DFT results

DFT (r2SCAN) run on trigonal Na2PdC2 [P-3m1] finished: electron effective mass m* = 0.23 m_0
RPBE run on MgZn2Se3 [Imm2] finished: electron effective mass m* = 0.15 m_0